Calculated properties

When one Cl2 molecule in amorphous TiSi2O6 (at one cell's lowest site, centred 2.89 Å from the nearest atom of the undisturbed glass, closest contact Cl to O 2.83 Å) is calculated with PBE0-D3(BJ) on r2SCAN+rVV10 geometries (remark: not checked against measurements; a learned potential made the glass; for the intact gas, which may also react with the glass), the solution energy (from the free gas, negative if bound) is -0.58 eV.
When interstitial Ag in a-SiOₓ with stoichiometry parameter x = 1.5 (net charge 0, mean of per-cell minimum-energy sites) is calculated with r²SCAN (remark: not checked against measurements; the glass is a bond-switching model; charge or spin leaves the guest in some cells), the solution energy (against bulk Ag) is 2.19 eV and the solution energy (against a free Ag atom) is -0.68 eV.
When interstitial In in a-SiOₓ with stoichiometry parameter x = 1.75 (q = +1, E_F = E_g/2 above the VBM, average of the lowest-energy sites of all cells) is calculated with PBEsol on r2SCAN geometries (remark: not checked against measurements; the glass is a bond-switching model), the solution energy (against bulk In) is 1.28 eV and the solution energy (against a free In atom) is -1.44 eV.
When Zn on Nb's site in NbB2 [P6/mmm] is calculated with r²SCAN (remark: not checked against measurements; the ideal crystal is unstable in this method), the solution energy (against bulk Zn and bulk Nb) is 3.07 eV.
We ran HSE06 on r2SCAN geometries on an Ni atom inserted into amorphous GeSe (q = +2, E_F = E_g/2 above the VBM, average of the lowest-energy sites of all cells) (remark: not checked against measurements; a learned potential made the glass) and found that its solution energy (against a free Ni atom) is -3.26 eV.
When interstitial Sb in TiC [Fm-3m] is calculated with optB86b-vdW on r2SCAN geometries (remark: not checked against measurements; it pushes an atom of C off its site), the solution energy (against bulk Sb) is 9.27 eV.
When a sodium dopant on a silicon site in orthorhombic IrSi [Pnma, #62] is calculated with PBEsol on r2SCAN geometries (remark: not checked against measurements; may not be converged with the cell's size), the solution energy (against bulk Na and bulk Si) is 3.85 eV.
When a germanium dopant on a tantalum site in trigonal Ta2N [P-31m, #162] is calculated with PBEsol on r2SCAN geometries (remark: not checked against measurements), the solution energy (against bulk Ge and bulk Ta) is 3.17 eV.
We ran r²SCAN on a zirconium dopant on an aluminum site in cubic AlOs [Pm-3m, #221] (Δμ_i ≤ 0 and vacancy E_f ≥ 0 as the only bounds on the rich limits, no limits from other compounds) (remark: not checked against measurements) and found that its solution energy (Os-rich, Zr from bulk Zr) is -0.97 eV and its solution energy (Al-rich, Zr from bulk Zr) is -0.08 eV.
When Sb on Si's site in NbSi2 [P6222] (rich limits set by the pure elements or spontaneous vacancies, ignoring other compounds) is calculated with PBEsol on r2SCAN geometries (remark: not checked against measurements), the solution energy (Nb-rich, Sb from bulk Sb) is 0.52 eV and the solution energy (Si-rich, Sb from bulk Sb) is 1.51 eV.
When Sb on O's site in IrO2 [P42/mnm] (rich limits set by the pure elements or spontaneous vacancies, ignoring other compounds) is calculated with RPBE on r2SCAN geometries (remark: not checked against measurements), the solution energy (Ir-rich, Sb from bulk Sb) is 5.67 eV and the solution energy (O-rich, Sb from bulk Sb) is 6.58 eV.
We ran RPBE on r2SCAN geometries on an Ge atom inserted into amorphous Ta39Al14N47 (geometry-optimized from the largest cavities, site average) (remark: not checked against measurements; a learned potential made the glass) and found that its solution energy (against bulk Ge) is 2.25 eV.
When Mn on Al's site in AuAl2 [Fm-3m] is calculated with RPBE on r2SCAN geometries (remark: not checked against measurements), the solution energy (against bulk Mn and bulk Al) is 0.84 eV.
When Sc on Pt's site in PtAl2 [Fm-3m] is calculated with PBEsol on r2SCAN geometries (remark: not checked against measurements), the solution energy (against bulk Sc and bulk Pt) is 4.00 eV.
We ran PBEsol on r2SCAN geometries on a lanthanum dopant on a titanium site in hexagonal Ti5Si3 [P6_3/mcm, #193] (most stable of the symmetry-inequivalent sites) (remark: not checked against measurements) and found that its solution energy (against bulk La and bulk Ti) is 2.30 eV.
When an interstitial sulfur atom in orthorhombic TiSi2 [Fddd, #70] (lowest-energy site, S referenced to gas-phase S2) is calculated with r2SCAN+rVV10 on rescaled r2SCAN geometries (remark: not checked against measurements; the lowest interstitial has a host atom off its site, which may take a high barrier to reach), the solution energy (without zero-point energy) is 1.48 eV and the solution energy (with zero-point energy from r2SCAN) is 1.50 eV.